Computed values

Cd₂Hg₅Te₇ (R3m, no. 160) / PBEsol+D3(BJ) (remark: doubtful: it includes the strain energy of another functional's geometry) / formation energy: -0.1 eV/atom